At the MACE-MPA-0 (machine-learned potential) level, TaPdGe (No. 129) shows an average volume per atom of 16.6 Å^3/atom.

At the SevenNet-0 (machine-learned potential) level, Ti3Fe5 (No. 229) (-2% biaxial strain in the (001) plane) shows an average volume per atom of 12.4 Å^3/atom.

According to r2SCAN, TaVWN3 (No. 38) (+1.2% uniaxial strain along [001]) has an average volume per atom of 10.0 Å^3/atom.

At the PBEsol level, AuAlTi2O6 (No. 25) (at 5 GPa) (remark: doubtful) shows a reciprocal of the direction-averaged inverse hole effective mass of 3.399 mₑ.

At the LDA level, InB5N6 (No. 155) shows a reciprocal of the direction-averaged inverse hole effective mass of 0.915 mₑ.

At the r2SCAN level, ordered TiSi0.75Ge0.25 (No. 65) (remark: doubtful: it includes the strain energy of another functional's geometry) shows a ΔE vs. Fmmm order of -8.027 meV atom⁻¹.

At the BLYP level, Mn2OSe (No. 166) (remark: doubtful) shows an electronic DOS in a window of about ±0.2 eV centered on the Fermi energy of 0.018 states/eV per atom.

At the PBE level, Sr4Ti3O10 (No. 139) shows an average volume per atom of 12.9 Å^3/atom.